Crystal; Symmetry; Case; Functional; Work function Φ [eV]
Al2Ba; Fd-3m, No. 227; (2 1 1) facet; DFT (PBE); 3.00